Simulation summary

MS-B86bl predicts that a neutral I-on-Mg antisite in Li2MgI4 (Cmmm) (42-atom cell) has a net spin magnetic moment per cell of 3.001 Bohr magnetons and a maximum site-projected spin moment of 0.920 Bohr magnetons.